Computed values

PBEsol predicts that a (100)-oriented surface of Sc-Pd-Zn compound Sc2PdZn6 (C2/m) (9.0 Å film) has a calculated VBM–CBM gap of 0.0 eV.
PBEsol gives a (001)-oriented slab of La-Zn-In compound LaZn2In (about 8 Å thick (on the ordered crystal's own axes)) a calculated VBM–CBM gap of 0.0 eV.
LDA predicts that a (10-10)-oriented surface of Sc-Ag-Sn compound ScAgSn (P63mc) (3.9 Å film) has a calculated VBM–CBM gap of 0.0 eV.
HISS+SOC gives hafnium tin platinum selenide (Hf2Sn2PtSe10) (Cm) a calculated VBM–CBM gap of 1.4 eV.
HSE06 gives a (100)-oriented surface of La-Pt-In-Ga compound LaPtInGa2 (P4/nmm) (8.8 Å film) a calculated VBM–CBM gap of 0.0 eV.
LDA predicts that the Co-In-Sn compound CoInSn (P4/mbm) has a calculated VBM–CBM gap of 0.0 eV.
rSCAN predicts that strontium calcium titanium oxide (SrCaTi2O6) (I-42m) has a calculated VBM–CBM gap of 2.7 eV.
HSE06 gives a (11-20)-oriented surface of indium manganese gallium fluoride (InMnGaF6) (P312) (10.9 Å film) a calculated VBM–CBM gap of 4.7 eV.
HSE06 gives a (100)-oriented surface of Sr-Au-Zn compound SrAuZn3 (I4mm) (8.5 Å film) a calculated VBM–CBM gap of 0.0 eV.
r²SCAN predicts that a (110)-oriented surface of Ta-Rh compound Ta4Rh (I4/m) (15.1 Å film) has a calculated VBM–CBM gap of 0.0 eV.
HSE06 predicts that Mg4Au3In (R-3m) has a calculated VBM–CBM gap of 0.0 eV.
HSE06 predicts that the (100) surface of ScAlGe (C2/m) (12.3 Å film) has a calculated VBM–CBM gap of 0.0 eV.
HSE06 gives the (10-10) surface of La2PdAl6 (P-3m1) (5.2 Å film) a calculated VBM–CBM gap of 0.0 eV.
HSE06 predicts that the (100) surface of Sr2Sb2Te (I4/mmm) (6.4 Å film) has a calculated VBM–CBM gap of 0.0 eV.
PBEsol gives the (010) surface of Co5PdNi6 (Cmmm) (15.7 Å film) a calculated VBM–CBM gap of 0.0 eV.
HSE06 predicts that a (010)-oriented surface of strontium indium aluminum silicide (Sr3InAlSi2) (Imm2) (7.2 Å film) has a calculated VBM–CBM gap of 0.0 eV.